DFT results

r²SCAN run on Ca2AuZn3Ge4 (space group P-4m2) finished: absorption of a small sphere in water (400 to 700 nm) = 14 μm²/μm³, absorption of a small sphere in water (700 to 1350 nm) = 5.0 μm²/μm³
r²SCAN run on tetragonal Co2TiGa (space group P4/mmm) finished: absorption of a small sphere in water (400 to 700 nm) = 7.3 μm²/μm³, absorption of a small sphere in water (700 to 1350 nm) = 3.1 μm²/μm³
r²SCAN run on tetragonal Y2ScAg3 (space group P4/mmm) finished: absorption of a small sphere in water (400 to 700 nm) = 32 μm²/μm³, absorption of a small sphere in water (700 to 1350 nm) = 8.1 μm²/μm³
r²SCAN run on tetragonal Sc3Rh2Pd (space group P4/mmm) finished: absorption of a small sphere in water (400 to 700 nm) = 25 μm²/μm³, absorption of a small sphere in water (700 to 1350 nm) = 6.3 μm²/μm³
r²SCAN run on Fe7Ir (space group I4/mmm) finished: absorption of a small sphere in water (400 to 700 nm) = 14 μm²/μm³, absorption of a small sphere in water (700 to 1350 nm) = 4.7 μm²/μm³
r²SCAN run on L21 TbAg2In finished: absorption of a small sphere in water (400 to 700 nm) = 18 μm²/μm³, absorption of a small sphere in water (700 to 1350 nm) = 6.4 μm²/μm³
r²SCAN run on Rh3InSnS2 (space group R-3m) finished: absorption of a small sphere in water (400 to 700 nm) = 15 μm²/μm³, absorption of a small sphere in water (700 to 1350 nm) = 3.6 μm²/μm³
r²SCAN run on orthorhombic NbVB4 (space group Immm) finished: absorption of a small sphere in water (400 to 700 nm) = 20 μm²/μm³, absorption of a small sphere in water (700 to 1350 nm) = 3.1 μm²/μm³
r²SCAN run on cubic V3Cu2N (space group P4132) finished: absorption of a small sphere in water (400 to 700 nm) = 14 μm²/μm³, absorption of a small sphere in water (700 to 1350 nm) = 4.1 μm²/μm³
r²SCAN run on tetragonal Ir3Ga (space group I4/mmm) finished: absorption of a small sphere in water (400 to 700 nm) = 8.5 μm²/μm³, absorption of a small sphere in water (700 to 1350 nm) = 2.7 μm²/μm³
r²SCAN run on orthorhombic osmium diboride finished: absorption of a small sphere in water (400 to 700 nm) = 17 μm²/μm³, absorption of a small sphere in water (700 to 1350 nm) = 4.9 μm²/μm³
r²SCAN run on rhombohedral Sc2VCo3 (space group R-3m) finished: absorption of a small sphere in water (400 to 700 nm) = 11 μm²/μm³, absorption of a small sphere in water (700 to 1350 nm) = 4.2 μm²/μm³